Compound & Symmetry & System & Functional & Remark & Result \\
\hline
Ga3ZnIr4Ca2 & P-4m2 & neutral Ir vacancy (site 2 of 3), calculated in a cell of 40 atoms & DFT-r2SCAN & - & electronic density of states near the Fermi level (within about 0.4 eV) 0.375 states/eV per atom \\
Nb2CN & P3m1 & neutral Nb vacancy (site 2 of 4), 32-atom cell & r2SCAN+SOC & - & electronic density of states near the Fermi level (within about 0.4 eV) 0.315 states/eV per atom \\
Fe2CdCaGe4O12 & C2 & - & DFT-r2SCAN & - & volume per atom 12.1 A^3/atom \\
MoV2S6 & C2/m & - & HSE06+D3(BJ) & doubtful: it includes the strain energy of another functional's geometry & formation energy -0.95 eV per atom \\
GaZnFe2 & P4/mmm & neutral Zn vacancy, calculated in a cell of 32 atoms & MGGAC & - & electronic density of states near the Fermi level (within about 0.4 eV) 0.515 states/eV per atom; spin polarisation in the vicinity of the Fermi level -35.47 %; net spin magnetisation per cell 41.71 Bohr magnetons; maximum local spin moment 2.817 Bohr magnetons \\
BiInTe & Pnma & - & r2SCAN+D4 & - & calculated width of the largest electronic gap close to E_F 0.812 eV; calculated E_LUMO − E_HOMO 0.812 eV \\
In2PtBa & Cmcm & (110) face, 8.4 Å thick film & DFT-HSE06 & - & electronic density of states near the Fermi level (within about 0.2 eV) 0.393 states/eV per atom \\
D019 Co3W & P6_3/mmc & As at the W position, 1/6 substitution & PBEsol+DMFT & - & highest long-lived on-site d-electron moment in the paramagnetic (PM) phase 0.231 Bohr magnetons; maximum equal-time d-shell moment 1.457 Bohr magnetons \\
ordered Na2AgP0.5Sb0.5 & Amm2 & Ge at the Sb position, 1/4 substitution & DFT-PBEsol & doubtful: the moment doesn't fit the electron count, so bands are partly filled on this k-mesh & calculated width of the largest electronic gap close to E_F 0.330 eV; calculated E_LUMO − E_HOMO 0.000 eV \\
W3GeSi5 & I4mm & - & DFT-HSE06 & - & calculated E_gap 0.00 eV \\
ordered Mg0.75Zn0.25Pt & C2/m & Ca at the Mg position (next to 8 Pt and 4 Zn), 1/12 substitution & r2SCAN+rVV10+SOC & doubtful: it includes the strain energy of another functional's geometry & substitution energy E_sub 0.71 eV \\
SnInYBr6 & P312 & (11-20) face, 14.8 Å thick film & PET-OMAD-S (machine-learned potential) & - & γ_surf 0.18 J/m2 \\